## clean molybdenum (110) surface, reaction HfCp(OMe)3 → Hf(OMe)3* + C5H5* (HfCp(OMe)3 = (cyclopentadienyl)trimethoxohafnium), slab cell with a surface area of 1.12 nm²
r2SCAN+rVV10 results
remark: this method missed its lab check on barriers; from a constrained structure, not a true saddle
activation barrier (from the adsorbed state): 1.07 eV
transition-state energy (relative to the separated reactants): -2.27 eV